{"compound": "cubic Bi2S3", "space_group": "Ia-3", "system": "(100) slab", "method": "r2SCAN+rVV10", "surface energy [J/m2]": 0.42}
{"compound": "tetragonal MnNiMg2O4", "space_group": "P4/mmm", "system": "u: Mn 0", "method": "r2SCAN+U with 0 eV on Mn", "overpotential of oxygen evolution [V]": 0.33, "free energy of the step from OH to O [eV]": 1.56, "free energy of adsorbed OH [eV]": 0.37}
{"compound": "trigonal Hf11Ge2N10", "space_group": "P-3m1", "method": "DFT-r2SCAN", "energy of formation [eV/atom]": -1.63}
{"compound": "monoclinic Ni5BaCs8Te10", "space_group": "Cm", "method": "DFT-HSE06", "computed band gap with spin-orbit coupling [eV]": 1.41}
{"compound": "SrAl4O7", "space_group": "C2/c", "system": "carriers: electrons", "method": "DFT-HSE06", "least vertical distance from the electrons' band to the next, near its edge, in HSE06, up to 5 eV [eV]": 2.46}
{"compound": "monoclinic NiGeO6H6", "space_group": "P21", "system": "neutral point defect Va_O", "method": "r2SCANh", "change of the net moment by a vacancy [μB]": 0.00}
{"compound": "monoclinic Zr2YO5Cl", "space_group": "P21/c", "method": "DFT-PBEsol", "density [g/cm³]": 5.33, "energy above competing phases [meV/atom]": 28}
{"compound": "monoclinic PdAgF4", "space_group": "C2/m", "system": "(100) slab", "method": "DFT-r2SCAN", "ionization energy [eV]": 6.93}
{"compound": "hexagonal ZrNi2Sb", "space_group": "P63/mmc", "system": "compare: mixture", "method": "LDA against the same mixture relaxed again", "energy in LDA above the mixture of its competing phases [meV per atom]": -9}
{"compound": "rhombohedral Ir3Tl5O14", "space_group": "R-3m", "method": "DFT-r2SCAN", "net moment [μB/atom]": 0.00}
{"compound": "trigonal In3SbTe2", "space_group": "P-3m1", "method": "DFT-r2SCAN", "bulk modulus [GPa]": 50}
{"compound": "monoclinic Sn2V2Ta2C3", "space_group": "C2/m", "method": "DFT-r2SCAN", "computed band gap [eV]": 0.00}
{"compound": "cubic Pb13Pd4Ca3", "space_group": "Pm-3n", "system": "(110) slab", "method": "PET-MAD", "adsorption energy of whole H2O by a learned potential, which relaxed the structures [eV]": -0.83}
{"compound": "orthorhombic Be2PN3", "space_group": "Cmc21", "method": "DFT-r2SCAN", "computed least direct gap [eV]": 5.71}
{"compound": "Ca3Ga2", "space_group": "P42/mnm", "method": "DFT-r2SCAN", "density [g/cm³]": 3.18, "energy above competing phases [meV/atom]": 43, "cohesive energy [eV/atom]": 2.81, "states at Fermi level [per eV per atom]": 0.56}
{"compound": "tetragonal OsGa3Cu4Te8", "space_group": "P-4", "system": "(101) slab, slab: large", "method": "DFT-r2SCAN", "adsorption energy of H by r2SCAN [eV]": -0.42, "adsorption energy of S by r2SCAN [eV]": -0.73, "adsorption energy of H less that of S by r2SCAN [eV]": 0.31}
{"compound": "hexagonal Au4K3Te4", "space_group": "P63/mmc", "method": "DFT-r2SCAN", "density [g/cm³]": 6.26, "energy above competing phases [meV/atom]": 34, "cohesive energy [eV/atom]": 2.92, "states at Fermi level [per eV per atom]": 0.15}
{"compound": "monoclinic Ta10C9", "space_group": "C2/m", "system": "(11-4) slab", "method": "DFT-r2SCAN", "surface energy [J/m2]": 2.80}
{"compound": "Ce3C2N", "space_group": "P-3m1", "method": "DFT-r2SCAN", "remark": "the magnetic order is undecided", "net moment [μB/atom]": 0.00}
{"compound": "orthorhombic ZnY2", "space_group": "Pnma", "method": "DFT-r2SCAN", "bulk modulus [GPa]": 54}
{"compound": "monoclinic ZrZnK2SeS3", "space_group": "Cm", "method": "DFT-r2SCAN", "volume [Å³/atom]": 24.2}
{"compound": "CdSnBr4", "space_group": "C2/m", "method": "r2SCAN+rVV10", "energy of formation [eV/atom]": -0.90}
{"compound": "orthorhombic NiZr3", "space_group": "Cmcm", "system": "(010) slab, ISPIN = 1", "method": "DFT-r2SCAN", "surface energy [J/m2]": 1.61}
{"compound": "Ir6Pt2B8IBr2", "space_group": "P-1", "method": "DFT-r2SCAN", "shear modulus [GPa]": 23, "Young's modulus [GPa]": 58}